formula & space group & method & result \\
\hline
Fe4Co2SnSi & P-4m2 & r²SCAN & 3d-projected electron count per Fe site in the occupied bands 6.8; centroid of the occupied Fe 3d PDOS (EF = 0) -2.59 eV; 3d-projected electron count per Co site in the occupied bands 8.0; centroid of the occupied Co 3d PDOS (EF = 0) -2.27 eV; 5s-projected electron count per Sn site in the occupied bands 1.4; centroid of the occupied Sn 5s PDOS (EF = 0) -9.11 eV \\
K2Mn(SO4)F3 & Pbcn & r2SCAN+U & theoretical band gap 1.98 eV \\